Calculated properties

α-cristobalite SiO2(101) surface with 4.9 single silanol groups per nm², band of the skeletal bend at CH bonded to two C and Mg (mixed with the bend of CH bonded to two C and Mg; the higher in wavenumber of 2 such; 2 modes per cell) at the reacting site after the step O-SiMe3* + MgCp2 → O-Mg(C5H5)* + Si(C5H5)Me3 (earlier: SiMe3(NMe2) binds at O-H and loses NMe2 as HNMe2), lateral cell size 1.6 nm² by GGA-PBEsol (remark: not checked against measurements; the product may have lower forms; rough, from few k-points) => infrared intensity (per cell, summed over both in-plane directions) 6.9 km/mol